Calculated properties

β-Ge₃N₄ (space group P6₃/m, #176), Al_Ge, 1 in every 12 substituted | PBEsol+D3(BJ) (remark: doubtful) | total spin moment m_s of the cell: 0.002 μ_B | maximum spin magnetic moment on a single atom: 0.000 μ_B
HfVO4 (space group Pmn21), Bi substituting for V, 1 in 4 | PBEsol+U | total spin moment m_s of the cell: 2.001 μ_B | maximum spin magnetic moment on a single atom: 1.051 μ_B
Mg₂PCl (space group R3m, #160), Te_Cl, 1 in every 7 substituted | PBE+D3 (remark: doubtful: the moment doesn't fit the electron count, so bands are partly filled on this k-mesh) | total spin moment m_s of the cell: 0.556 μ_B | maximum spin magnetic moment on a single atom: 0.074 μ_B
Ge2Si3 (space group C2/m), neutral Ge vacancy (next to 1 Ge and 3 Si), 30-atom cell | LDA | total spin moment m_s of the cell: 0.002 μ_B | maximum spin magnetic moment on a single atom: 0.000 μ_B
Li3AsO4 (space group Pmn21), N substituting for O (site 3 of 3), 1 in 16 | PBE | total spin moment m_s of the cell: 0.999 μ_B | maximum spin magnetic moment on a single atom: 0.547 μ_B
cubic SrTiO3 (space group Pm-3m), neutral Ti vacancy, 40-atom cell | PBE (remark: doubtful: the moment doesn't fit the electron count, so bands are partly filled on this k-mesh) | total spin moment m_s of the cell: 3.331 μ_B | maximum spin magnetic moment on a single atom: 0.453 μ_B
zincblende Si₀.₅Ge₀.₅ (space group F4̄3m, #216), Mn_Si, 1 in every 27 substituted | PBE | total spin moment m_s of the cell: 3 μ_B | maximum spin magnetic moment on a single atom: 3.188 μ_B
ordered ZnS₀.₈Se₀.₂ (space group R3m, #160), Cl_S (site 2 of 4), with 25% chlorine | PBE (remark: doubtful) | total spin moment m_s of the cell: 0.154 μ_B | maximum spin magnetic moment on a single atom: 0.110 μ_B
Zr2Co2PSb (space group R3m), neutral Zr-on-Sb antisite, 24-atom cell | PBE | total spin moment m_s of the cell: 0.902 μ_B | maximum spin magnetic moment on a single atom: 0.129 μ_B
ordered Ga₀.₅Al₀.₅N (space group P3m1, #156), Zn_Al (site 2 of 3), with 8.33% zinc | PBEsol (remark: doubtful: the moment doesn't fit the electron count, so bands are partly filled on this k-mesh) | total spin moment m_s of the cell: 0.709 μ_B | maximum spin magnetic moment on a single atom: 0.137 μ_B
CdCl2-type NiI₂, Iᵢ (q = 0), 24-site supercell | vdW-DF-cx (remark: doubtful) | total spin moment m_s of the cell: 0.004 μ_B | maximum spin magnetic moment on a single atom: 1.114 μ_B
AlSb (space group P3m1, #156), v_Al (q = 0), biaxial ε_∥ = -0.75% on (0001), 36 atoms/cell | PBEsol (remark: doubtful) | total spin moment m_s of the cell: 0.127 μ_B | maximum spin magnetic moment on a single atom: 0.014 μ_B
CsHSO4 (space group P21/c), P substituting for O (site 3 of 4), 1 in 16 | mBJ | total spin moment m_s of the cell: 1 μ_B | maximum spin magnetic moment on a single atom: 0.398 μ_B
PbSiO₃ (space group Pm3̄m, #221), F_O, 1 in every 24 substituted | PBE+D3(BJ) (remark: doubtful) | total spin moment m_s of the cell: 0.388 μ_B | maximum spin magnetic moment on a single atom: 0.032 μ_B
Li4SrSe2Br2 (space group P4/mmm), Sb substituting for Se, 1 in 8 | LDA | total spin moment m_s of the cell: 1 μ_B | maximum spin magnetic moment on a single atom: 0.641 μ_B
NaNO2 (space group Imm2), S substituting for N, 1 in 8 | PBE | total spin moment m_s of the cell: 1 μ_B | maximum spin magnetic moment on a single atom: 0.508 μ_B
wurtzite MgS (space group P6₃mc, #186), As_S, with 6.25% arsenic | PBEsol | total spin moment m_s of the cell: 0.999 μ_B | maximum spin magnetic moment on a single atom: 0.306 μ_B
Al3GaO6 (space group Cm), neutral Al vacancy (site 2 of 3), 30-atom cell | r2SCAN+D3(BJ)-ATM | total spin moment m_s of the cell: 3 μ_B | maximum spin magnetic moment on a single atom: 0.750 μ_B
ordered Ge₁.₅Si₁.₅N₄ (space group P6̄, #174), v_N (q = 0) (next to 3 Si), 28-site supercell | PBEsol (remark: doubtful) | total spin moment m_s of the cell: 0.999 μ_B
WO3 (space group P4/nmm), neutral H interstitial, 32-atom cell | PBE | total spin moment m_s of the cell: 1 μ_B
ZnF2 (space group Pbcn), neutral Zn vacancy, 24-atom cell | r2SCAN+rVV10 | total spin moment m_s of the cell: 2 μ_B | maximum spin magnetic moment on a single atom: 0.144 μ_B
Sr2HfSnO6 (space group I4/m), Ga substituting for Sn, 1 in 4 | PBEsol (remark: doubtful) | total spin moment m_s of the cell: 0.000 μ_B | maximum spin magnetic moment on a single atom: 0.000 μ_B
Sr₂HfRuO₆ (space group I4/m, #87), Cl_O (6-fold site), with 8.33% chlorine | PBEsol | total spin moment m_s of the cell: 2.99 μ_B | maximum spin magnetic moment on a single atom: 1.266 μ_B
ilmenite-type ZnGeO3 (space group R-3), Ga substituting for Ge, 12.5% Ga | PBE+D3(BJ) | total spin moment m_s of the cell: 1 μ_B | maximum spin magnetic moment on a single atom: 0.093 μ_B